crystal	system	functional	remark	Co 3d character of the orbital vacated on vertical ionization [%]	Co 4s character of the orbital vacated on vertical ionization [%]	RMS radius of the vertically ionized orbital [Å]
gaseous Co(CO)(NO)(py)	name: carbonyl(nitrosyl)(pyridine)cobalt	ωB97M-V//ωB97X-D3(BJ)	spin-contaminated	90	8	0.9